First-principles data

At the revM06 level, SnSi7 (Cmm2) shows a calculated smallest direct gap of 1.886 eV.

At the HSE06 level, the hafnium nickel phosphide HfNiP (P$\bar{6}$m2, #187) ((0001) biaxial strain, ε = -1.2%) (remark: without LO-TO splitting) shows a highest zone-center phonon of 466 cm⁻¹.

According to HSEsol, TiCuAl$_2$ intermetallic (Imm2, #44) (keeping the CoCuAl$_2$ lattice) (remark: without LO-TO splitting) has a highest zone-center phonon of 528 cm⁻¹.

At the r2SCAN level, Ir$_3$CoSb$_4$Se$_4$ (R3, #146) shows a calculated smallest direct gap of 1.397 eV.

At the LDA level, 2H-WS$_2$ (P6$_3$/mmc, #194) (sheared by +3.38% between the [11$\bar{2}$0] and [0001] axes) shows an energy relative to the unstrained cell of 1.239 meV/atom and a shear stress of 0.666 GPa.

At the r2SCAN level, the lanthanum manganese oxide La$_2$MnO$_2$ (I4/mmm, #139) (remark: not the ground state; doubtful: it relaxed to a cell whose proportions differ from the given one's by over 8%) shows a density of states within about 0.2 eV of the Fermi level of 0.512 states/eV per atom, a spin polarisation near the Fermi level of 18.80 %, a shear modulus (Hill average) of 26.05 GPa, a Young's modulus (Hill average) of 65.31 GPa, an elastic constant C11 of 100.7 GPa and an elastic constant C12 of 28.95 GPa.

According to HSE06, CsCuS (Cmcm) has a calculated band gap of 2.72 eV.

According to PBEsol, MoPd$_5$ intermetallic (P$\bar{6}$2m, #189) has an elastic constant C33 of 398.6 GPa, an elastic constant C44 of 40.42 GPa, a Drude plasma energy (mean over directions) of 3.107 eV, a Drude plasma energy (in the basal plane) of 3.119 eV, a Drude plasma energy (along c) of 3.084 eV and a resistivity times mean free path, ρλ (mean over directions) of 12.63 10⁻¹⁶ Ω m².

At the Stillinger-Weber (force field) level, the cadmium zinc sulfide CdZn$_6$S$_7$ (R3m, #160) (remark: without LO-TO splitting) shows a highest zone-center phonon of 466 cm⁻¹.

At the SevenNet-0 (machine-learned potential) level, W3Hg (Pm-3n) shows a formation energy of 0.60 eV per atom.

According to PBEsol, the indium aluminum antimonide In$_2$AlSb$_3$ (P3m1, #156) has a lowest optical phonon at the zone centre (negative if imaginary) of 30.08 cm⁻¹, a mean lattice thermal conductivity at 300 K of 10.60 W/(m K), a lattice thermal conductivity across the c axis at 300 K of 11.24 W/(m K), a lattice thermal conductivity along the c axis at 300 K of 9.302 W/(m K) and a mean lattice thermal conductivity at 300 K with a single isotope of each element of 10.67 W/(m K).

At the r2SCAN level, MnCu$_2$SiSe$_4$ (I$\bar{4}$2m, #121) ((001) biaxial strain, ε = -0.8%) shows a largest spin moment on one atom of 4.409 μB, an energy relative to the unstrained cell of 0.715 meV/atom and a mean in-plane stress, positive in tension of -0.670 GPa.

According to N12, Ga$_5$P$_3$Sb$_2$ (R3m, #160) (remark: without LO-TO splitting) has a highest zone-center phonon of 362 cm⁻¹.

According to optB88-vdW, TiCo$_4$Ag$_3$ intermetallic (I4/mmm, #139) has a density of states within about 0.2 eV of the Fermi level of 1.145 states/eV per atom, a spin polarisation near the Fermi level of -63.87 % and a largest spin moment on one atom of 1.296 μB.

According to r2SCAN, CaTiO3 (R-3) (remark: without LO-TO splitting) has a highest zone-center phonon of 704 cm⁻¹.

At the optB88-vdW level, the calcium tin selenide Ca$_2$SnSe$_3$ (P$\bar{3}$m1, #164) shows a formation energy of -1.68 eV per atom.